Calculations on an atomically thin sheet of Ge2SbSe3 (space group P21/m, #11) (thickness of 2 layers) with rVV10 yield an energy of cleavage of 0.48 J m⁻². With SCAN+rVV10, we obtain for the (11-20) surface of TiCoSi4 (space group R-3m) (9.0 Å film) (remark: doubtful: it includes the strain energy of another functional's geometry) a surface formation energy of 2.06 J m⁻². Calculations on a neutral Zn vacancy in Co3Zn (space group P-6m2) (36-atom cell, Zn-rich) with SevenNet-l3i5 (machine-learned potential) yield a defect formation enthalpy ΔH_f of 0.45 eV. With RS-DDH, we obtain for carbon on the nickel site (CNi) in Ni2SiO4 (space group Fd-3m, #227) (1 of 16 replaced) a calculated width of the largest electronic gap close to E_F of 3.326 eV, a calculated HOMO-LUMO gap of 3.326 eV, a total magnetization of the cell of 30 μB and a maximum local spin moment of 1.726 μB. With optB88-vdW, we obtain for HfZrCN (space group P3m1) a density of electronic states g(E) within roughly 0.2 eV on either side of the Fermi level of 0.237 states/eV per atom. Calculations on a sheet of ZrS3 (space group P21/m) (1 layer) with HSE06@PBE yield a calculated lowest direct bandgap of 2.185 eV. Measurements on bulk ZrS3 (ZrSe3 type, P21/m) find a smallest direct gap of 2.57 eV (single crystal, E perpendicular to b, optical absorption). With r²SCAN+rVV10, we obtain for W2RuNi2Si4 (space group P3m1, #156) a heat of formation of -0.07 eV per atom. Calculations on germanium on the magnesium site (GeMg) in MgC2 (space group P42/mnm, #136) (1 of 16 replaced) with HSE06 hybrid DFT yield a substitution energy of 4.39 eV. Calculations on an atomically thin sheet of Ca2SCl2 (space group R-3m, #166) (thickness of 2 layers) with sX-LDA yield a calculated lowest direct bandgap of 4.981 eV. With r2SCAN meta-GGA, we obtain for Hg2SiTe4 (space group I-42m) a calculated band gap of 1.03 eV. With DFT (PBEsol), we obtain for Mg2Pd4In3 (space group P-3m1, #164) a lowest q = 0 optical phonon frequency ν_opt (minus sign if imaginary) of 49.11 cm⁻¹. With HSE06 hybrid DFT, we obtain for TaWMo2Ge4Si4 (space group Imm2, #44) a calculated band gap of 0.00 eV.